First-principles data

compound & case & theory & remark & passivation reaction energy referenced to F$_{2}$ molecules, with the Fermi level at mid-gap of amorphous InGaZnO$_{4}$ (negative = exothermic) [eV] & passivation reaction energy using 2 HF as the source and giving off H$_{2}$ (negative for exothermic), with E$_{F}$ at mid-gap of amorphous InGaZnO$_{4}$ [eV] \\
\hline
O vacancy with 2 added F atoms near the amorphous SiO$_{2}$/amorphous InGaZnO$_{4}$ interface & 0.3 angstroms inside the SiO$_{2}$ (amorphous) from interface 1 & HSE06 & one site in one model; a nearby site is lower; a lower state of another sort isn't counted; not checked against measurements & -5.29 & 0.52 \\